First-principles data

With transition-state theory on optB88-vdW//r²SCAN+rVV10, we obtain for the reaction [C5H13O2Si]* + Ru(EtCp)2 → EtCp* + [C5H13O2Si]Ru(EtCp)* (Ru(EtCp)2 = bis(ethylcyclopentadienyl)ruthenium) at a full inhibitor layer of trimethoxy(propyl)silane (bound by Si(nPr)(OMe)3 + H* → SiC5H13O2* + CH4O; 2.3 per nm²) on hydroxylated monoclinic ZrO2(-111) with 4.5 bridging OH nm⁻² (1.33 nm² cell, gas at 10 Pa) (remark: not checked against measurements; from a constrained structure, not a true saddle; the final products' energy is unknown; with estimated vibrations) a log10 of the net rate per site in s⁻¹, ignoring competing reactions (150 °C) of -54.5, a log10 of the net rate per site in s⁻¹, ignoring competing reactions (250 °C) of -44.4 and a log10 of the net rate per site in s⁻¹, ignoring competing reactions (350 °C) of -37.6.